{"compound": "(100)-oriented monoclinic Pb₇S₆Se surface", "space_group": "C2/m, monoclinic", "system": "8.6 Å film", "method": "LDA", "theoretical lowest direct bandgap [eV]": 0.635}